First-principles data

## ZnNiGeO4 in P4122, #91
HSE06 results
largest magnitude of the magnetisation integrated over one Ni-centred atomic sphere: 1.70 μ_B

## Rb3KVCl6 in R-3c
HSE06 results
largest magnitude of the magnetisation integrated over one V-centred atomic sphere: 2.53 μ_B

## Ba2BiNiO6 in Fm-3m
HSE06 results
largest magnitude of the magnetisation integrated over one Ni-centred atomic sphere: 1.32 μ_B

## RaNbF6 in C2/m
HSE06 results
largest magnitude of the magnetisation integrated over one Nb-centred atomic sphere: 0.49 μ_B